{"formula": "free-standing Hf0.5Zr0.5O2 slab (parent phase: polar orthorhombic Pca21, orientation: (100), cation layers: 6)", "case": "polarization along c, alternating Hf and Zr planes, 1 O per 26 Å² cell on each surface replaced by 2 Cl each", "xc": "HSE06 on r2SCAN+rVV10 geometries", "remark": "not checked against measurements; the k-mesh can miss a band edge", "electron affinity from the bulk CBM at the positive polar surface [eV]": 3.39, "electron affinity of the P− face measured from the bulk EC [eV]": 3.98}